First-principles data

formula  system  method  remark  Gibbs energy of reaction at 25 °C [kJ/mol]
aqueous-phase reaction between HF and SiH(SiH₃)₃ forming SiF(SiH₃)₃ and H₂  pure water as a continuum only, non-dissociated solutes at 1 mol/L  PBE0-D3(BJ)/SMD//B3LYP-D4  checked against only a few measurements; the continuum hydrates HF too weakly  -56.1
the aqueous reaction HF + Si(OH)3(OGe(OH)3) → SiF(OH)3 + Ge(OH)4  undissociated molecules at 1 mol/L in pure water, no explicit solvent  ωB97M-V/C-PCM//B3LYP-D4  checked against only a few measurements  -31.8
the aqueous reaction CH3C(O)OOH + SiH(OH)(GeH3)2 → CH3COOH + SiH(OH)(GeH3)(OGeH3)  undissociated molecules at 1 mol/L in pure water, no explicit solvent  LC-ωPBE-D3(BJ)/SMD//B3LYP-D4  checked against only a few measurements  -453.6
reaction Si(NH₂)₃(OSiH₃) + H₃PO₄ → Si(NH₂)₃(OP(O)(OH)₂) + SiH₃(OH) in aqueous solution  pure water as a continuum only, non-dissociated solutes at 1 mol/L  r2SCAN-D4/SMD//B3LYP-D4  checked against only a few measurements  -31.1